Computed values

AlBP2 [P-4m2, tetragonal]; CHGNet 0.3.0 (machine-learned potential) (remark: doubtful: the cell and its end members may not have kept one structure); formation energy referenced to the F-43m phases of BP and AlP: 119.2 meV/atom